DFT results

## AlSb (aluminum antimonide) (F-43m), Sb primary knock-on atom (PKA), 144-atom simulation box at 0 K, individual trajectory at recoil energy 24.8 eV, 4 bonded Al neighbours, impulse along [-0.08 -1 -0.75] at 33° to the direction towards one of them, Sb atom 4.3 Å forward along the recoil axis and 0.7 Å off it
r2SCAN molecular dynamics results
displacement of the primary knock-on atom from its lattice site at 8.43 fs: 0.52 Å
displacement of the primary knock-on atom from its lattice site at 10.27 fs: 0.64 Å
displacement of the primary knock-on atom from its lattice site at 16.02 fs: 0.97 Å
displacement of the primary knock-on atom from its lattice site at 24.36 fs: 1.41 Å
displacement of the primary knock-on atom from its lattice site at 34.54 fs: 1.90 Å
displacement of the primary knock-on atom from its lattice site at 50.97 fs: 2.56 Å

## WSe2 (tungsten selenide), Se primary knock-on atom (PKA), 2H polytype, 3-fold W-coordinated, 150-atom supercell at 0 K, r2SCAN+rVV10 lattice constants, recoil along [-0.18 -0.82 1 0.12], 50° from the nearest bond direction, impact parameter 0.8 Å to the W atom 4.1 Å ahead, single trajectory at a 51.4 eV recoil
r2SCAN molecular dynamics results
displacement of the primary knock-on atom from its lattice site at 6.07 fs: 0.67 Å
displacement of the primary knock-on atom from its lattice site at 8.15 fs: 0.90 Å
displacement of the primary knock-on atom from its lattice site at 12.47 fs: 1.34 Å
displacement of the primary knock-on atom from its lattice site at 18.24 fs: 1.90 Å
displacement of the primary knock-on atom from its lattice site at 27.93 fs: 2.65 Å
displacement of the primary knock-on atom from its lattice site at 41.49 fs: 2.97 Å